First-principles data

Mg2NbPd3 (space group P4/mmm) / N12 / density of states within about 0.2 eV of the Fermi energy 0.415 states/eV per atom / Voigt–Reuss–Hill shear modulus 56.96 GPa / aggregate Young's modulus Y (VRH) 148.3 GPa / single-crystal elastic constant C11 216.8 GPa / single-crystal elastic constant C12 68.26 GPa / single-crystal elastic constant C13 100.3 GPa
FeTaF₆ (space group Fm-3m, cubic) / r2SCAN+rVV10 / density of states within about 0.2 eV of the Fermi energy 0.604 states/eV per atom / spin polarisation in the vicinity of the Fermi level -100 % / highest spin magnetic moment among all atomic sites 3.471 Bohr magnetons
ScNi₄Ga (space group Cmmm, orthorhombic) / r²SCAN / density of states within about 0.2 eV of the Fermi energy 0.585 states/eV per atom / Drude ħω_p (rms average over x, y and z) 3.899 eV / (ρλ)_avg over directions 13.34 10⁻¹⁶ Ω m²
MoNi₂Zn (space group P4/mmm, tetragonal) / GGA-PBEsol / density of states within about 0.2 eV of the Fermi energy 0.725 states/eV per atom / ⟨vF⟩ 3.536 10⁵ m/s / Voigt–Reuss–Hill shear modulus 98.22 GPa / aggregate Young's modulus Y (VRH) 255.0 GPa / single-crystal elastic constant C11 365.0 GPa / single-crystal elastic constant C12 111.0 GPa
NbZr2C (space group Cmcm) / HSE / density of states within about 0.2 eV of the Fermi energy 0.680 states/eV per atom
SmSb₂O₄Br (space group P4/mmm, tetragonal) / GGA-PBEsol / density of states within about 0.2 eV of the Fermi energy 0.767 states/eV per atom / spin polarisation in the vicinity of the Fermi level 99.95 % / Voigt–Reuss–Hill shear modulus 43.65 GPa / aggregate Young's modulus Y (VRH) 110.1 GPa / single-crystal elastic constant C11 172.8 GPa / single-crystal elastic constant C12 94.24 GPa
delta-AuSn (space group P6₃/mmc, hexagonal), +2% [1-100] uniaxial strain / r²SCAN / density of states within about 0.2 eV of the Fermi energy 0.321 states/eV per atom / ⟨vF⟩ 11.83 10⁵ m/s / E_strained − E_unstrained 1.574 meV atom⁻¹ / longitudinal stress in uniaxial tension (+) or compression (−) 1.026 GPa
Nb₃CoAl₃Ge₂ (space group P-62m, hexagonal) / GGA-PBEsol / density of states within about 0.2 eV of the Fermi energy 0.408 states/eV per atom / Voigt–Reuss–Hill shear modulus 74.41 GPa / aggregate Young's modulus Y (VRH) 194.8 GPa / single-crystal elastic constant C11 247.0 GPa / single-crystal elastic constant C12 134.0 GPa / single-crystal elastic constant C13 130.6 GPa
ScSnTe (space group P4/nmm, tetragonal), biaxially strained by +1% in the (001) plane / LDA / density of states within about 0.2 eV of the Fermi energy 0.516 states/eV per atom / E_strained − E_unstrained 2.417 meV atom⁻¹ / mean biaxial stress (tension positive) 1.606 GPa
CaIr2As2 (space group I4/mmm), on the lattice of SrIr2As2 / MS2 / density of states within about 0.2 eV of the Fermi energy 0.408 states/eV per atom
Ti₄CuGaN₂ (space group P-6m2, hexagonal) / r²SCAN / density of states within about 0.2 eV of the Fermi energy 0.508 states/eV per atom
Cu₂TeS (space group Cmc2₁, orthorhombic), fixed Ag₂TeS cell / GGA-PBEsol (remark: doubtful: a control may not isolate what it is meant to, or may not be quite as described) / density of states within about 0.2 eV of the Fermi energy 0.250 states/eV per atom
Ti₂SiGe (space group P2/m, monoclinic) / LDA+SOC / density of states within about 0.2 eV of the Fermi energy 0.621 states/eV per atom
Sc₂TiGeC (space group P4/mmm, tetragonal) / LDA (VWN) / density of states within about 0.2 eV of the Fermi energy 0.706 states/eV per atom
TiTaMg₂ (space group P4/mmm, tetragonal) / HISS / density of states within about 0.2 eV of the Fermi energy 0.405 states/eV per atom / spin polarisation in the vicinity of the Fermi level 8.81 % / highest spin magnetic moment among all atomic sites 1.497 Bohr magnetons
MgCoGa (space group I4mm), on the lattice of MgRuGa / HISS / density of states within about 0.2 eV of the Fermi energy 0.233 states/eV per atom / spin polarisation in the vicinity of the Fermi level -47.52 % / highest spin magnetic moment among all atomic sites 1.845 Bohr magnetons
Hf2B (space group R-3m) / r2SCAN+rVV10+SOC / density of states within about 0.2 eV of the Fermi energy 0.504 states/eV per atom
V₂W (space group I4/mmm, tetragonal), fixed Ta₂W cell / WC / density of states within about 0.2 eV of the Fermi energy 1.525 states/eV per atom / ⟨vF⟩ 2.968 10⁵ m/s
Hf₃VC₄ (space group Pm-3m, cubic) / GGA-PBEsol / density of states within about 0.2 eV of the Fermi energy 0.326 states/eV per atom / Voigt–Reuss–Hill shear modulus 188.9 GPa / aggregate Young's modulus Y (VRH) 454.7 GPa / single-crystal elastic constant C11 545.3 GPa / single-crystal elastic constant C12 110.7 GPa / single-crystal elastic constant C44 172.1 GPa
HgNi (space group Pm-3m, cubic), biaxially strained by -1.5% in the (001) plane / r²SCAN / density of states within about 0.2 eV of the Fermi energy 0.591 states/eV per atom / ⟨vF⟩ 5.602 10⁵ m/s / E_strained − E_unstrained 0.757 meV atom⁻¹ / mean biaxial stress (tension positive) -0.464 GPa
CdCoNiPb (space group F-43m, cubic), fixed CdRhNiPb cell / HSE / density of states within about 0.2 eV of the Fermi energy 0.226 states/eV per atom / spin polarisation in the vicinity of the Fermi level -9.49 % / highest spin magnetic moment among all atomic sites 1.929 Bohr magnetons
PdB (space group P-3m1) / GGA-PBEsol / density of states within about 0.2 eV of the Fermi energy 0.105 states/eV per atom / Voigt–Reuss–Hill shear modulus 73.93 GPa / aggregate Young's modulus Y (VRH) 197.5 GPa / single-crystal elastic constant C11 282.9 GPa / single-crystal elastic constant C12 147.3 GPa / single-crystal elastic constant C13 142.7 GPa
MnCuAl (space group P4/nmm, tetragonal) / GGA-PBEsol / density of states within about 0.2 eV of the Fermi energy 0.629 states/eV per atom / Voigt–Reuss–Hill shear modulus 89.59 GPa / aggregate Young's modulus Y (VRH) 230.2 GPa / single-crystal elastic constant C11 277.6 GPa / single-crystal elastic constant C12 130.1 GPa / single-crystal elastic constant C13 153.5 GPa
SrLa (space group P4/nmm) / WC / density of states within about 0.2 eV of the Fermi energy 1.212 states/eV per atom